DFT results

compound	system	theory	remark	result
TiAl(110) (γ phase, Al termination) with Rh on one top-plane Al site	(hkl) based on the 4-atom cell	RPBE on rescaled rev-vdW-DF2 geometries	the same calculation in rev-vdW-DF2 missed its lab check on pure metals	substitution energy E_sub (Rh on the Al site, elemental solid reference states) -0.61 eV; energy of segregation from the corresponding site 5.5 Å deep to this site (negative if favorable) -0.02 eV
O interstitial in an amorphous Ga-Zn mixed oxide (Ga:Zn = 1:1 by moles of metal)	site that relaxes to a peroxide ion in charge state 0, with one O bonded to two Ga at 1.92 and 1.93 Å and the second O to two Zn at 2.04 and 2.13 Å	r2SCAN meta-GGA	a learned potential made the glass; not checked against measurements, and a related check on crystals missed; a single hole may be bound too weakly; one site in one model; may include the glass's own relaxation; includes a lasting rearrangement of the glass; a lower form of another sort isn't counted; the holes would rather be in the valence band	transition level ε(−/2−) measured down from the CBM 1.66 eV; transition level ε(−/2−) measured from the VBM -0.06 eV